Computed values

* InAlGaP3 in Cm: r2SCAN meta-GGA (remark: doubtful) electron effective mass m* 0.26 m₀
* ordered Mg0.5Zn0.5S0.75Te0.25 in #8: r2SCAN-L electron effective mass m* 0.22 m₀
* H2InCl5 in P1: DFT-LDA electron effective mass m* 0.80 m₀
* ordered Cs3PSe2.5S0.5 in #8: DFT (PBEsol) electron effective mass m* 0.57 m₀
* InCuMg2S4 in #121: HSEsol electron effective mass m* 0.22 m₀
* K2SCl4Br2 in #87: DFT (PBEsol) electron effective mass m* 0.46 m₀
* ordered In0.5Ga0.5B2As3 in #8: SCAN+rVV10 (remark: doubtful) electron effective mass m* 0.28 m₀
* Sr2SbBr in #141: GLLB-SC (remark: doubtful) electron effective mass m* 0.44 m₀